Computed values

An O atom (neighbours Ga at 1.94 Å (which has 5 O), Ga at 1.99 Å (5 O), Zn at 2.06 Å (4 O), In at 2.22 Å (6 O); H at 2.24 Å; 2.24 Å from the defect) at interstitial H (charge 0; as H on metal; nearest metals In at 2.0 Å, Ga at 2.1 Å, Ga at 2.7 Å, Ga at 2.7 Å and In at 2.8 Å) in amorphous InGaZnO4 cooled from the melt at 3 K/ps was studied in HSE06 on r2SCAN geometries (remark: a learned potential made the glass; the structure isn't a minimum in HSE06; this form is never the stable one in HSE06), where its net s spin on the atom (in its PAW sphere) equals 0.002 electrons and its net p spin on the atom (in its PAW sphere) equals 0.069 electrons.